With r2SCAN, we obtain for cubic Sc3AlO (space group #221) a shear modulus G of 71 GPa and an elastic modulus of 174 GPa.